DFT results

Formula  Space group  System  Functional  Result
Al$_4$As$_3$P  P-43m  Sn on the As site, 16.7% Sn-doped  GGA-PBEsol  a-axis length 5.688 Å; ⟨d⟩ from the doped site to its 4 NNs 2.581 Å; relative variation of the volume per atom 3.531 %
Au$_2$As$_2$P  C2/m  -  r²SCAN  alloy formation enthalpy from the C2/m parent compounds Au$_2$P$_3$ and Au$_2$As$_3$ 60.24 meV per atom